First-principles data

1. ZrSiO4 in I41/amd, Y on Zr's site next to Y on Zr's site, charge -1, spin 1/2, about Cs symmetry: HSE06 total spin population on the O atoms 1.03 electrons, total spin population on the Si atoms -0.02 electrons, total spin population on the Y atoms -0.01 electrons, total spin population on the Zr atoms 0.00 electrons